DFT results

HSE06@PBE predicts that SiGeN2F2 (space group Cmmm, No. 65) (4.5 GPa) has a theoretical bandgap of 2.84 eV.
rev-vdW-DF2 gives TiSn2S3Se3 (space group P3m1) (-0.8% biaxial strain in the (0001) plane) a DOS near EF (about ±0.2 eV) of 0.093 states/eV per atom, a strain energy Es of 1.403 meV per atom and a mean in-plane normal stress in the tension-positive convention of -1.110 GPa.
DFT (LDA) predicts that Ba2ZrTiO6 (space group P4/mmm) (+3% uniaxial strain along [001]) (remark: doubtful) has a hole effective mass mh* harmonically averaged over directions of 1.372 m_0.
PET-OMat-S (machine-learned potential) predicts that Ru3Zr2N5 (space group R-3m, No. 166) has a volume of 10.5 Å^3/atom.